First-principles data

rock-salt CdO, (001)-oriented surface, 7.1 Å film by PBEsol -> ⟨dNN⟩ 2.342 Å, extent of the slab's atomic coordinates along the surface normal 4.705 Å, minimum nearest-neighbour distance 2.333 Å
PtCo₂Fe (Pmmm), (110)-oriented surface, 4.2 Å film by PBEsol -> ⟨dNN⟩ 2.431 Å, extent of the slab's atomic coordinates along the surface normal 2.172 Å, minimum nearest-neighbour distance 2.391 Å
CrB-type NbB, (001)-oriented surface, 7.9 Å film by PBEsol -> ⟨dNN⟩ 2.056 Å, extent of the slab's atomic coordinates along the surface normal 6.170 Å, minimum nearest-neighbour distance 1.764 Å
Nb₃Cl₈ (P3̄m1), 2D slab, 2 layers by PBE+D3(BJ) -> ⟨dNN⟩ 2.473 Å, vertical height h between the lowest and highest atoms 9.908 Å, mean interlayer distance 6.176 Å
cubic SrF₂, (110)-oriented surface, 14.3 Å film by PBEsol -> ⟨dNN⟩ 2.454 Å, extent of the slab's atomic coordinates along the surface normal 12.21 Å, minimum nearest-neighbour distance 2.392 Å
Re₂W₅ (C2/m), (110)-oriented surface, 12.9 Å film by PBEsol -> ⟨dNN⟩ 2.636 Å, extent of the slab's atomic coordinates along the surface normal 11.99 Å, minimum nearest-neighbour distance 2.538 Å
PdSi (Pmmn), (001)-oriented surface, 20.0 Å film by PBEsol -> ⟨dNN⟩ 2.443 Å, extent of the slab's atomic coordinates along the surface normal 18.12 Å, minimum nearest-neighbour distance 2.365 Å
cubic CoSe2 (Pa-3), (001) surface, 5.8 Å film by PBE -> ⟨dNN⟩ 2.375 Å, extent of the slab's atomic coordinates along the surface normal 4.410 Å, minimum nearest-neighbour distance 2.357 Å
TiSiC₂ (P3m1), (112̄0)-oriented surface, 4.8 Å film by PBE -> ⟨dNN⟩ 1.890 Å, extent of the slab's atomic coordinates along the surface normal 3.421 Å, minimum nearest-neighbour distance 1.795 Å
TiSi2-type TiGe₂, (001)-oriented surface, 8.7 Å film by PBEsol -> ⟨dNN⟩ 2.613 Å, extent of the slab's atomic coordinates along the surface normal 6.778 Å, minimum nearest-neighbour distance 2.561 Å
PbPt, film with its surfaces parallel to the (101̄0) planes, about 11 Å thick, with Sn for the outermost Pb by PBE -> ⟨dNN⟩ 2.796 Å, vertical height h between the lowest and highest atoms 9.358 Å, separation between a replacement atom and the closest atom in the rest of the thin film 2.759 Å
Zr, film with its surfaces parallel to the (112̄0) planes, about 8 Å thick, with Sc for the outermost Zr by PBEsol -> ⟨dNN⟩ 3.014 Å, vertical height h between the lowest and highest atoms 6.313 Å, separation between a replacement atom and the closest atom in the rest of the thin film 3.013 Å